First-principles data

LaRuAsF [P4/nmm] was studied in r²SCAN, where its worst-axis ρ0λ equals 65.2 ×10⁻¹⁶ Ω m² and its degree of spin polarization of the current equals 4 %.
RhNiGe₂ [Pmn2₁] was studied in r²SCAN, where its worst-axis ρ0λ equals 31.4 ×10⁻¹⁶ Ω m².
Fe₈Mo₃Nb [P3m1] was studied in r²SCAN, where its worst-axis ρ0λ equals 18.4 ×10⁻¹⁶ Ω m² and its degree of spin polarization of the current equals -8 %.
ZnPd₂Sc₃ [P4/mmm] was studied in r²SCAN, where its worst-axis ρ0λ equals 22.4 ×10⁻¹⁶ Ω m².
GaInNb₄B₂ [P6̄m2] was studied in r²SCAN, where its worst-axis ρ0λ equals 28.7 ×10⁻¹⁶ Ω m².
AlGaAu [P4₂/mmc] was studied in r²SCAN, where its worst-axis ρ0λ equals 11.3 ×10⁻¹⁶ Ω m².
Within r2SCAN+rVV10, La5PtSb2 [Pbam] is found to have a worst-axis ρ0λ of 63.5 ×10⁻¹⁶ Ω m².
Y2CoNi3As4 [P-4m2] was studied in r²SCAN, where its worst-axis ρ0λ equals 33.3 ×10⁻¹⁶ Ω m² and its degree of spin polarization of the current equals 33 %.